MnW$_3$Se$_8$ (R-3m, No. 166) | DFT (LDA) | magnetic moment per atom: 0.19 μB per atom
MoP2 (Pa-3) | DFT-HSE06 | magnetic moment per atom: 0.78 μB per atom